First-principles data

NV⁻ center in diamond with three Si atoms at side sites under (+1, +1, 0)% strain and with isotopic abundances of 0.5% ¹³C and 10% ²⁹Si
functional: PBE (216 sites) and PyCCE
contact coupling a of ¹³C at C1: 135 MHz
nuclear memories per centre: 0.428
Ramsey time T2*: 3.78 µs
Hahn-echo time T2: 1.96 ms

Te2W [P63/mmc, hexagonal], (0001) surface plane
functional: r2SCAN+rVV10
semilocal electron affinity: 3.86 eV
semilocal ionisation energy: 4.59 eV

CCaN2 [R-3m, rhombohedral]
functional: r2SCAN meta-GGA
formation energy: -1.02 eV per atom
experimental value: formation enthalpy -85 kcal/mol (298 K)

Cd2O7V2 [C2/m, monoclinic]
functional: r2SCAN meta-GGA
density: 4.71 g/cm³
energy above competing phases: -41 meV/atom
cohesive energy: 5.02 eV/atom

B2CeOs2Rh [Cmmm, orthorhombic], (110) surface plane
functional: r2SCAN meta-GGA
surface energy: 2.46 J/m²

AgLiO2 [P21/c, monoclinic], (001) surface plane
functional: r2SCAN+rVV10
remark: may be polar
surface energy: 1.51 J/m²

NO5V [P21/m, monoclinic]
functional: r2SCAN+rVV10
density: 2.55 g/cm³
energy above competing phases: 19 meV/atom
cohesive energy: 4.78 eV/atom

AgLiNaS4Ta [I222, orthorhombic]
functional: r2SCAN+rVV10
density: 4.42 g/cm³
energy above competing phases: 53 meV/atom
cohesive energy: 4.36 eV/atom

KAg2Si2 [I4/mmm], (112) surface
functional: GGA-PBE
surface energy: 0.44 J/m²

Al2Re [I4/mmm, tetragonal]
functional: r2SCAN meta-GGA
density: 9.25 g/cm³
cohesive energy: 5.20 eV/atom
states at Fermi level: 0.447 per eV per atom

HfN2S2Tb2 [P2/m, monoclinic]
functional: r2SCAN meta-GGA
remark: 4f moments left out
net magnetic moment: 0.00 μB per atom

orthorhombic H2Sr
functional: r2SCAN meta-GGA
net magnetic moment: 0.00 μB per atom